Calculated properties

Formula & Space group & Case & Functional & Isomer shift against NpAl2 (Np) [mm/s] \\
\hline
LiAgNpBr6 & P-31c & 237Np Mössbauer spectrum & r2SCAN meta-GGA & -1 \\